Calculated properties

| Compound | Space group | Functional | Mean electron mass within the layers in r2SCAN [mₑ] |
|---|---|---|---|
| GaSeBr | Pnma | derived from a calculation of effective masses (r2SCAN on HSE06+D3's structure, without spin-orbit coupling) | 0.29 |